DFT results

low-density amorphous InGaZnO$_{4}$ (5.24 g/cm³), O atom (neighbours Zn at 1.92 Å (which has 4 O), Zn at 2.00 Å (4 O), In at 2.21 Å (5 O), In at 2.23 Å (6 O)), pristine, quenched model 5
functional: r²SCAN
remark: not checked against measurements; a learned potential made the glass
initial-state ΔBE(O 1s) vs. the O mean in the defect-free film: -0.37 eV